[rev-vdW-DF2] reaction Pt(CH3)2(CO)2* → Pt(CH3)(CO)2* + CH3* on Si-terminated PtSi(011) (axes b < a < c) precovered with 17.7 Pt per nm², 1.58 nm² cell: Pt-C distance in the transition state (breaking bond) = 2.41 Å, magnitude of the transition state's imaginary frequency (rigid slab) = 245 cm-1, net Bader charge on the adsorbate in the transition state = -0.10 e, zero-point correction to the forward barrier = -0.07 eV